DFT results

DFT (PBEsol) predicts that hexagonal Zr5NbN6 (zirconium niobium nitride) (P-6m2) has an elastic constant C33 of 556.3 GPa, an elastic constant C44 of 133.5 GPa, a Poisson's ratio (Hill average) of 0.253, a longitudinal speed of sound in a polycrystal of 8.056 km/s, a transverse speed of sound in a polycrystal of 4.636 km/s and an elastic Debye temperature of 678.3 K.

DFT (PBEsol) gives K2NiF4-type Ca2O4Si (I4/mmm) an elastic constant C33 of 313.3 GPa, an elastic constant C44 of 105.7 GPa, a Poisson's ratio (Hill average) of 0.235, a longitudinal speed of sound in a polycrystal of 8.935 km/s, a transverse speed of sound in a polycrystal of 5.259 km/s and an elastic Debye temperature of 791.9 K.

DFT (PBEsol) predicts that Pb2CdSe2Te (P3m1) has an elastic constant C33 of 74.64 GPa, an elastic constant C44 of 26.59 GPa, a Poisson's ratio (Hill average) of 0.328, a longitudinal speed of sound in a polycrystal of 3.220 km/s, a transverse speed of sound in a polycrystal of 1.631 km/s and an elastic Debye temperature of 179.6 K.

DFT (PBEsol) gives hexagonal LiNOTi (P-6m2) (remark: doubtful: two programs disagree under PBEsol) an elastic constant C33 of 499.1 GPa.

DFT (LDA) gives tetragonal O4SeZn (I41/a) an elastic constant C33 of 32.84 GPa, an elastic constant C44 of 29.31 GPa and a Poisson's ratio (Hill average) of 0.321.

DFT (r2SCAN) gives rhombohedral KSnBr3 (potassium tin bromide) (R3c) an elastic constant C33 of 7.12 GPa, an elastic constant C44 of 3.60 GPa, a highest zone-centre vibration of the computed cell of 174.3 cm⁻¹, a Poisson's ratio (Hill average) of 0.336, a longitudinal speed of sound in a polycrystal of 1.732 km/s and a transverse speed of sound in a polycrystal of 0.862 km/s.

hybrid DFT (HSE06) gives hexagonal intermetallic MgLaZn (P-62m) an elastic constant C33 of 77.77 GPa, an elastic constant C44 of 30.98 GPa, a Poisson's ratio (Hill average) of 0.294, a longitudinal speed of sound in a polycrystal of 3.784 km/s, a transverse speed of sound in a polycrystal of 2.044 km/s and an elastic Debye temperature of 230.0 K.

hybrid DFT (HSE06) predicts that tetragonal intermetallic La3Zn2Ga (P4/mmm) has an elastic constant C33 of 74.13 GPa, an elastic constant C44 of 32.21 GPa, a Poisson's ratio (Hill average) of 0.274, a longitudinal speed of sound in a polycrystal of 3.616 km/s, a transverse speed of sound in a polycrystal of 2.018 km/s and an elastic Debye temperature of 222.9 K.